Calculated properties

| Compound | Symmetry | Functional | Total DOS at the Fermi energy calculated with SOC [per eV per atom] |
|---|---|---|---|
| Ca1 Ga1 Ir2 Ti1 | I$\bar{4}$m2 | r²SCAN | 0.54 |